Calculated properties

amorphous multicomponent oxide with In, Ga and Zn cations in a mole ratio of 3:2:1, Ga atom (bonded to 5 O; 3.46 Å from the defect) at an O vacancy holding one H (charge -1; as H on metal; the missing O was bonded to 2 In and 2 Ga; nearest metals In at 2.0 Å, In at 2.3 Å, Ga at 2.3 Å, Ga at 2.3 Å and In at 2.9 Å) by HSE06 on r2SCAN geometries (remark: such values missed their lab check; a learned potential made the glass; it may ionize in a larger cell; metals trap two of the electrons, and in HSE06 such forms are almost never as stable as charge +1; the sign means little, as η is near 1) => ⁷¹Ga QCC (C_Q) 16.9 MHz
amorphous multicomponent oxide with In, Ga and Zn cations in a mole ratio of 4:2:3, Ga atom (bonded to 4 O; 3.93 Å from the defect) at an O vacancy holding one H (charge -1; as H on metal; the missing O was bonded to 3 In and 1 Zn; nearest metals In at 2.2 Å, In at 2.2 Å, Zn at 2.3 Å, In at 2.3 Å and Ga at 3.2 Å) by HSE06 on r2SCAN geometries (remark: such values missed their lab check; a learned potential made the glass; it may ionize in a larger cell; metals trap two of the electrons, and in HSE06 such forms are almost never as stable as charge +1) => ⁷¹Ga QCC (C_Q) 17.0 MHz
amorphous InGaZnO4 of low density (5.24 g/cm³), Ga atom (bonded to 4 O; 3.07 Å from the defect) at interstitial H (charge -1; as a hydroxyl; nearest metals In at 2.6 Å, In at 2.6 Å, Ga at 2.7 Å, Ga at 2.8 Å and In at 2.8 Å) by r2SCAN meta-GGA (remark: such values missed their lab check; a learned potential made the glass; metals trap two of the electrons, and in HSE06 such forms are almost never as stable as charge +1) => ⁷¹Ga QCC (C_Q) 20.9 MHz, η_Q 0.27
amorphous multicomponent oxide with In, Ga and Zn cations in a mole ratio of 3:1:2, Ga atom (bonded to 4 O at 1.82 to 1.88 Å) (the higher in coupling of 2 such), pristine structure from quench run 2 by r2SCAN with semicore states (remark: such values missed their lab check; a learned potential made the glass) => ⁷¹Ga QCC (C_Q) 13.9 MHz
amorphous In-Ga-Zn oxide (In:Ga:Zn = 1:4:1), Ga atom (bonded to 4 O; 2.27 Å from the defect) at interstitial H (charge +1; as a hydroxyl; nearest metals Ga at 2.3 Å, Zn at 2.5 Å, Ga at 2.5 Å, Ga at 2.5 Å and Zn at 2.8 Å) by LAK on r2SCAN geometries (remark: such values missed their lab check; a learned potential made the glass) => ⁷¹Ga QCC (C_Q) 24.8 MHz
amorphous multicomponent oxide with In, Ga and Zn cations in a mole ratio of 2:1:1, Ga atom (bonded to 4 O at 1.81 to 1.92 Å) (the lower in coupling of 2 such), pristine structure from quench run 5 by LAK on r2SCAN geometries (remark: such values missed their lab check; a learned potential made the glass) => ⁷¹Ga QCC (C_Q) -18.5 MHz
a-InGaO (In:Ga = 1:1), Ga atom (bonded to 5 O at 1.85 to 2.11 Å), pristine structure from quench run 2 by r2SCAN with semicore states (remark: such values missed their lab check; a learned potential made the glass) => ⁷¹Ga QCC (C_Q) 16.2 MHz
amorphous multicomponent oxide with In, Ga and Zn cations in a mole ratio of 4:1:1, Ga atom (bonded to 4 O at 1.82 to 1.90 Å), pristine structure from quench run 3 by HSE06 on r2SCAN geometries (remark: such values missed their lab check; a learned potential made the glass) => ⁷¹Ga QCC (C_Q) 16.9 MHz